Computed values

Formula	Case	Theory	Remark	Result
bare tetragonal W2N(001), of the β-Mo2N type	aniline adsorbed, 1.46 nm² cell	r2SCAN+rVV10	the slab has a lower form	minimum interatomic distance between C of the adsorbed molecule and W of the substrate surface 2.22 angstrom; maximum C-C bond elongation in the molecule upon adsorption 9 %; net charge of the adsorbed molecule by Bader charge analysis -0.98 e
bare tungsten(110)	N,N-dimethylaniline adsorbed, 1.13 nm² cell	r2SCAN+rVV10	-	minimum interatomic distance between C of the adsorbed molecule and W of the substrate surface 2.19 angstrom; minimum interatomic distance between N of the adsorbed molecule and W of the substrate surface 2.33 angstrom; maximum adsorption-induced N–C bond stretching in the molecule 6 %; net charge of the adsorbed molecule by Bader charge analysis -1.16 e